DFT results

## LiGaS2 (Pna21)
DFT (PBEsol) results
formation energy: -1.04 eV per atom